Task: estimate the ωB97M-V without VV10//ωB97X-D3(BJ) result for gaseous GeH (name: germylidyne radical).
Answer: dipole moment 0.26 D

Task: estimate the PBEsol result for the polar Pca2₁ phase of HfO2 with 6.25 cat.% Al and compensating vacancies on 1.56% of O sites (ε_biax = -2%, (001) film, one Hf30Al2O63 SQS, monodomain, axes: 1 long, 3 along P (P = 0 in fluorite)) (remark: not checked against measurements).
Answer: elastic constant C11 406 GPa, elastic constant C22 402 GPa, elastic constant C33 426 GPa, elastic constant C23 153 GPa, elastic constant C13 127 GPa and elastic constant C12 189 GPa

Q: What does r2SCAN+rVV10 give for one Mg atom on free-standing monolayer 1T-TiS2 with one S vacancy in the upper face (at the transition state for passing through)?
A: The height above the sheet's mid-plane is 0.53 Å, the Bader charge of Mg is 1.65 e, the Hirshfeld moment of Mg is 0.02 μB, the net spin moment is 4 μB, the shortest Mg-S distance is 2.40 Å and the shortest Mg-Ti distance is 2.82 Å.

Q: What does r2SCAN give for HfO2:(Lu,Nb) in the polar Pca2₁ phase, on 12.5% and 12.5% of cation sites respectively (zero external stress, one Hf24Lu4Nb4O64 SQS supercell, one domain, index 1 for the long axis and 3 for the polar axis, pointing along P relative to fluorite) (remark: not checked against measurements)?
A: The elastic constant C44 is 90 GPa, the elastic constant C55 is 83 GPa and the elastic constant C66 is 126 GPa.

Q: What does transition-state theory on rev-vdW-DF2//r2SCAN+rVV10 (no better than guessing on published processes) give for the initial uptake of bis(cyclopentadienyl)dihydridomolybdenum after the inhibitor (dimethylamino)trimethylsilane (100 Pa; a layer with a one-molecule gap in each cell wherever it stays) on adsorbate-free W(110) against non-crystalline Si3N4 with 4.3 NH2 and 4.3 NH per square nanometre (P_prec = 10 Pa) (remark: this method missed its lab check on sticking probabilities; first steps on ideal surfaces, not a film's selectivity; one patch of a glass that a learned potential made; the slab has a lower form; this approach missed its lab check on selectivity; uptake on W(110) may be too high)?
A: The log10 of the uptake rate on W(110) over that on Si3N4 (150 °C) is 21.3, the log10 of the uptake rate on W(110) over that on Si3N4 (250 °C) is 18.3 and the log10 of the uptake rate on W(110) over that on Si3N4 (350 °C) is 16.2.

Q: What does PBE0-D3(BJ) on r2SCAN+rVV10 geometries give for the reaction Ti-O + H2 → Ti-H + H-O of one molecule with one Ti-O bond in TiO2 (amorphous) (one representative scissile bond (2.22 Å), attacked Ti centre bound to 6 O, leaving-group O bound to 4 Ti at 101°, 109° and 141° to the scissile bond) (remark: not checked against measurements; a learned potential made the glass; the search is unsure in glasses with a metal; includes a lasting rearrangement of the glass)?
A: The energy of the molecule beside the bond before it reacts (relative to the free gas and the empty glass) is 0.12 eV.

Task: estimate the ωB97M-V//ωB97X-D3(BJ) result for the gas-phase dissociative electron attachment e⁻ + MoCpMe2 → MoCpMe + CH3⁻ (remark: not checked against measurements; a ground state's spin is unsure).
Answer: thermochemical threshold energy at 0 K 2.31 eV

Q: What does HSE06 on r2SCAN geometries give for an O atom (bonded to 3 In and 1 Zn; 3.09 Å from the defect) at interstitial H (charge +1; as a hydroxyl; nearest metals Ga at 2.3 Å, Ga at 2.4 Å, Ga at 2.6 Å, Zn at 2.7 Å and In at 2.7 Å) in amorphous In-Ga-Zn-O (In:Ga:Zn = 2:2:1) (remark: such values missed their lab check; a learned potential made the glass)?
A: The quadrupole coupling C_Q of ¹⁷O is 1.49 MHz.

Q: What does r2SCAN-D4//PBE0-D3(BJ) give for the gas-phase reaction Fe(hfac)2 + H2O → Fe(OH)(hfac) + Hhfac (hfac: hexafluoroacetylacetonato) (remark: not checked against measurements)?
A: The reaction enthalpy at 298 K is 124.7 kJ/mol.

Q: What does r2SCAN give for the complex formed by C at an interstitial site and N at an interstitial site in Si (lowest-energy configuration for each charge state)?
A: The relaxation volume (charge 0) is 16.7 Å³, the slope of the formation energy with tensile biaxial strain in the (001) plane (charge 0, minimum over orientations) is -220 meV/%, the slope of the formation energy with tensile biaxial strain in the (001) plane (charge 0, maximum over orientations) is 56 meV/%, the slope of the formation energy with tensile strain under uniaxial stress along [110] (charge 0, minimum over orientations) is -171 meV/% and the slope of the formation energy with tensile strain under uniaxial stress along [110] (charge 0, maximum over orientations) is 40 meV/%.

Task: estimate the r2SCAN with spin–orbit coupling result for Li7Sn2 in #65 (r2SCAN cell and atomic positions, with b > a > c).
Answer: product ρλ of resistivity and mean free path (constant mean free path, along a) 54.2 ×10⁻¹⁶ Ω m², product ρλ of resistivity and mean free path (constant mean free path, along b) 130 ×10⁻¹⁶ Ω m², product ρλ of resistivity and mean free path (constant mean free path, along c) 28.4 ×10⁻¹⁶ Ω m² and product ρλ of resistivity and mean free path (constant mean free path, from the conductivity's mean over directions) 48.9 ×10⁻¹⁶ Ω m²

Task: estimate the DD-PBE0 result for an O vacancy holding one H in amorphous Ga-Zn oxide (Ga:Zn = 1:2) (EF = CBM, chemical-potential references ½O2, ½H2) (remark: a learned potential made the glass; not checked against measurements).
Answer: standard deviation over sites of the formation energy (charge +1) 0.36 eV

Task: estimate the r2SCAN+rVV10 result for one Ti atom on a perfect, vacancy-free 1T-PtSe2 ML sheet (freestanding) (where the adatom comes to rest).
Answer: Bader charge of Ti 1.64 e, Hirshfeld moment of Ti 0.00 μB, net spin moment 0 μB, shortest Ti-Se distance 2.44 Å and shortest Ti-Pt distance 2.60 Å

Task: estimate the harmonic transition-state theory on rev-vdW-DF2 result for Al(C2H5)F2* → AlF2* + C2H5* on Al/Ni-terminated NiAl(110) (remark: this method missed its lab check on barriers).
Answer: log10 of the forward rate constant in s⁻¹ (200 °C) 4.1, log10 of the forward rate constant in s⁻¹ (300 °C) 5.6, log10 of the forward rate constant in s⁻¹ (400 °C) 6.7, log10 of the backward rate constant in s⁻¹ (300 °C, per site at unit coverages) 10.5 and log10 of the reaction probability per collision from the gas (300 °C) 0.0

Task: estimate the RPBE on r2SCAN+rVV10 geometries result for a short-circuited SrVO3(001)/wurtzite AlN(0001)/SrVO3(001) capacitor with VO2-terminated electrodes (single-domain ferroelectric 8 cation planes thick, misfit taken up by straining cubic perovskite SrVO3, abrupt interfaces) (remark: the same calculation in HSE06 missed its lab check; an electrode reconstructed; sensitive to spin).
Answer: electron barrier (interface that the polarization points away from) 3.04 eV, electron barrier (interface that the polarization points toward) 1.48 eV, hole barrier (interface that the polarization points away from) 1.25 eV and hole barrier (interface that the polarization points toward) 2.82 eV

Q: What does HSE06 on r2SCAN+rVV10 geometries give for charge-compensated Bi-doped tetragonal HfO2 (P42/nmc) with Bi on 12.5% of cation sites and vacancies on 3.12% of O sites (no applied stress, one SQS realization with cell contents Hf28Bi4O62) (remark: the same calculation in r2SCAN+rVV10 missed its lab check; the tetragonal cell is distorted, and is tetragonal only on average)?
A: The energy relative to the polar Pca21 phase is 2.6 meV per formula unit.